{"formula": "hydrogen-passivated Si(110) surface with one H per outermost Si atom", "case": "O atom (in ClMoO2; bonded to Mo; one of 2 alike) of the adsorbed product of the step Si-H* + MoO2Cl2 → Si-MoO2Cl* + HCl, adsorbed at an areal density of 0.80/nm²", "xc": "r2SCAN on r2SCAN+rVV10 geometries", "remark": "the product may have lower forms; less sure, as electrons probably drifted into a level that the hole pulls down", "Bader charge of O (with the core hole, counting its charge) [e]": -0.54, "adsorbate's gain of Bader electrons with the core hole (which overstates the charge transfer)": 0.60}
{"formula": "β-Si3N4(0001) with 6.0 NH2 and 6.0 NH per nm²", "case": "O atom (in O2; bonded to O, and to Si of the surface; accepting an H bond from N) of reacted O3 (split into O2 (on Si) and H2NO (with NH2 from the slab, with no bond to the surface)), coverage 0.67 per nm²", "xc": "r2SCAN on r2SCAN+rVV10 geometries", "remark": "other products may be lower; less sure, as electrons probably drifted into a level that the hole pulls down", "Bader charge of O (with the core hole, counting its charge) [e]": -0.47, "adsorbate's gain of Bader electrons with the core hole (which overstates the charge transfer)": 0.38}
{"formula": "sapphire (aluminium oxide)", "case": "N_{i}, charge -1, atom: O with 1 N at 1.50 Å and 2 Al at 1.81 to 1.88 Å, 1.5 Å from the defect", "xc": "r2SCAN meta-GGA", "Bader charge of O (ground state) [e]": -1.12, "change in the Bader charge of O (from the perfect crystal) [e]": 0.55}
{"formula": "a-SiO2 (4.1 Si-CH3/nm²)", "case": "surface O atom (bonded to Si, and to Hf of the adsorbate; 0.7 Å below the adsorbate-free surface's top heavy atom) beside reacted HfI4 (split into HfI3 (on O) and I (on Si)), adsorbed at an areal density of 0.69/nm²", "xc": "r2SCAN on r2SCAN+rVV10 geometries", "remark": "one small patch, and a learned potential made the glass; other products may be lower", "Bader charge of O (ground state) [e]": -1.40, "Bader charge of O (with the core hole, counting its charge) [e]": -0.82}
{"formula": "monoclinic HfO2", "sg": "P21/c", "case": "interstitial C, charge +2", "xc": "r2SCAN meta-GGA", "Bader charge of O (one atom 3.4 Å from the defect's centre) [e]": -1.35, "Bader charge of O (one atom 4.1 Å from the defect's centre) [e]": -1.33, "Bader charge of O (one atom 4.4 Å from the defect's centre) [e]": -1.33}
{"formula": "bixbyite indium sesquioxide", "case": "As_{In}, net charge +2, on the indium lattice site with 6 In–O bonds of 2.18 Å", "xc": "r2SCAN meta-GGA", "Bader charge of O (mean over 6 atoms 1.9 Å from the defect's centre) [e]": -1.23, "Bader charge of In (mean over 6 atoms 3.3 Å from the defect's centre) [e]": 1.92, "Bader charge of In (mean over 3 atoms 3.8 Å from the defect's centre) [e]": 1.93}
{"formula": "Ru(0001), with a quarter layer of O in hcp hollows (2×2)", "case": "surface O atom (bonded to 3 Ru, and to Mo of the adsorbate; 0.1 Å above the adsorbate-free surface's top heavy atom) beside intact adsorbed Mo(NMe2)4, coverage 0.99 per nm²", "xc": "r2SCAN on r2SCAN+rVV10 geometries", "remark": "partly dissociated, with a bond stretched by over 18%", "Bader charge of O (ground state) [e]": -0.99, "Bader charge of O (with the core hole, counting its charge) [e]": -0.71}
{"formula": "Si0.5Ge0.5(100) with all dimers as OH–Si–Ge–H, alternating in orientation along the row", "case": "O atom (bonded to Mo; one of 2 alike) of intact adsorbed MoO2Cl2, adsorbed at an areal density of 0.82/nm²", "xc": "r2SCAN on r2SCAN+rVV10 geometries", "remark": "one random arrangement of the alloy; at best metastable, as a reacted form is lower; less sure, as electrons probably drifted into a level that the hole pulls down", "Bader charge of O (with the core hole, counting its charge) [e]": -0.51, "adsorbate's gain of Bader electrons with the core hole (which overstates the charge transfer)": 0.62}
{"formula": "monoclinic gallia", "case": "C_{O}, -2 charge state, on the oxygen site with 4 gallium neighbors between 1.87 and 2.07 Å", "xc": "r2SCAN meta-GGA", "Bader charge of O (mean over 2 atoms 3.1 Å from the defect's centre) [e]": -1.31, "Bader charge of O (mean over 2 atoms 3.2 Å from the defect's centre) [e]": -1.31}
{"formula": "clean C54 TiSi2(001) surface", "case": "O atom (bonded to C; O-C 1.15 Å; one of 3 alike) of intact adsorbed W(CO)6, adsorbed at an areal density of 0.64/nm²", "xc": "r2SCAN on r2SCAN+rVV10 geometries", "remark": "the thin slab distorts; the surface is metastable, as it has a lower form; at best metastable, as a reacted form is lower", "Bader charge of O (ground state) [e]": -1.14, "range of the initial-state O 1s shifts over the like atoms (highest less lowest) [eV]": 0.46}
{"formula": "bare Rh(111) surface", "case": "O atom (bonded to C and Si, and to Rh of the surface; one of 3 alike) of intact adsorbed Si(OEt)4, adsorbed at an areal density of 1.01/nm²", "xc": "r2SCAN on r2SCAN+rVV10 geometries", "remark": "the hole is probably overscreened in this small cell", "Bader charge of O (with the core hole, counting its charge) [e]": -0.82, "adsorbate's gain of Bader electrons with the core hole (which overstates the charge transfer)": 0.41}
{"formula": "(111)-oriented CoSi2 with a bare surface ending in the atomic planes Si, Co, Si", "case": "O atom (bonded to C and Al, and to Si of the surface) of intact adsorbed AlMe2(OiPr), adsorbed at an areal density of 0.91/nm²", "xc": "r2SCAN on r2SCAN+rVV10 geometries", "remark": "at best metastable, as a reacted form is lower", "Bader charge of O (ground state) [e]": -1.47, "Bader charge of O (with the core hole, counting its charge) [e]": -0.90, "adsorbate's gain of Bader electrons with the core hole (which overstates the charge transfer)": 0.37}
{"formula": "fluorinated anatase TiO2(001), with 4.7 terminal F per nm²", "case": "surface O atom (bonded to 3 Ti; 3.4 Å below the surface's top heavy atom; one of 6 alike)", "xc": "r2SCAN on r2SCAN+rVV10 geometries", "remark": "the real surface's full reconstruction is left out", "Bader charge of O (ground state) [e]": -1.19, "Bader charge of O (with the core hole, counting its charge) [e]": -0.77}
{"formula": "wurtzite zinc(II) oxide", "sg": "P63mc, no. 186", "case": "Mg_{Zn}-V_{Zn}, charge -2, atom: O with 1 Mg at 1.88 Å and 2 Zn at 1.88 Å, 1.9 Å from the defect", "xc": "r2SCAN meta-GGA", "Bader charge of O (ground state) [e]": -1.36, "change in the Bader charge of O (from the perfect crystal) [e]": -0.09}
{"formula": "TiN(111) with a mixed O/OH termination (O:OH = 2:1) filling all sites of the next N layer", "case": "surface O atom (bonded to 3 Ti, and to Hf of the adsorbate; 0.1 Å above the adsorbate-free surface's top heavy atom) beside intact adsorbed HfCl4, adsorbed at an areal density of 1.08/nm²", "xc": "r2SCAN on r2SCAN+rVV10 geometries", "remark": "an idealized termination", "Bader charge of O (ground state) [e]": -1.34, "Bader charge of O (with the core hole, counting its charge) [e]": -0.84}
{"formula": "IGZO (InGaZnO4)", "sg": "P2/m, no. 10", "case": "F_{O}, Ga and Zn ordered in rows, charge +1, on the O site with 1 Zn at 1.98 Å and 3 In at 2.15 to 2.17 Å, atom: O with 1 Zn at 2.02 Å and 3 In at 2.13 to 2.19 Å, 2.8 Å from the defect", "xc": "r2SCAN meta-GGA", "Bader charge of O (ground state) [e]": -1.27, "change in the Bader charge of O (from the perfect crystal) [e]": 0.01}